DFT results

| Crystal | Symmetry | Functional | Longitudinal wave velocity of the polycrystalline aggregate [km/s] | Polycrystalline transverse sound velocity [km/s] | Θ$_{D}$ (elastic) [K] |
|---|---|---|---|---|---|
| SrAgBi | F-43m | SevenNet-l3i5 (machine-learned potential) | 2.840 | 1.271 | 135.6 |
| CuAgAl$_{2}$S$_{2}$Te$_{2}$ | P1, triclinic | WC | 4.470 | 2.148 | 250.6 |
| Ca$_{2}$MgCo$_{2}$ | C2/m, monoclinic | GGA-PBEsol | 4.870 | 2.527 | 311.0 |
| ZrNb$_{2}$Co$_{4}$Ge$_{4}$ | Immm, orthorhombic | GGA-PBEsol | 6.132 | 3.296 | 455.9 |
| In$_{3}$Al$_{2}$Ga$_{2}$P$_{2}$As$_{5}$ | Cm, monoclinic | r²SCAN | 5.072 | 2.882 | 329.1 |
| ScAuZnAl | F-43m, cubic | PET-MAD-S 1.6 (machine-learned potential) | 4.035 | 1.831 | 239.3 |
| Mg2ZnV2O8 | C2/m | GGA-PBEsol | 7.081 | 3.834 | 573.3 |
| Cs2NaScH6 | Fm-3m | PET-MAD-S 1.6 (machine-learned potential) | 3.613 | 2.239 | 280.7 |
| Al5In2GaSb4As4 | P1 | SevenNet-l3i5+D3(BJ) (machine-learned potential) | 4.008 | 1.728 | 192.5 |
| IrRhZnAl | P-43m, cubic | MACE-MPA-0 (machine-learned potential) | 5.319 | 2.925 | 405.7 |
| rock-salt CaSe | Fm-3m | PET-MAD-S 1.6 (machine-learned potential) | 5.094 | 3.045 | 337.6 |
| TaSi$_{3}$Ge$_{4}$ | P-43m, cubic | BEEF-vdW | 4.569 | 2.317 | 270.0 |
| InGa$_{2}$Al$_{2}$P$_{5}$ | Cm, monoclinic | GGA-PBEsol | 6.245 | 3.519 | 421.1 |
| ZnTa$_{2}$O$_{6}$ | C2, monoclinic | GGA-PBEsol | 4.819 | 2.630 | 377.4 |
| Co$_{2}$AgCu | R-3m, rhombohedral | GGA-PBEsol | 5.234 | 2.656 | 383.1 |
| Ti$_{2}$NbWCo$_{2}$ | I4/mmm, tetragonal | GGA-PBEsol | 5.382 | 2.376 | 330.8 |